Formula; Space group; Case; Theory; ΔEf [eV]
strontium copper germanide (SrCuGe); P4/nmm, #129; neutral Sr-on-Cu antisite defect, 24-atom cell, from the pure elements; PET-OMat-S (machine-learned potential); 1.74